{"formula": "BiKO₆RaTe", "sg": "No. 129", "xc": "DFT (r2SCAN)", "electron effective mass m* [mₑ]": 0.34}